{"formula": "ZrTaSi", "sg": "P-62m", "xc": "HSE06", "calculated band gap [eV]": 0.00}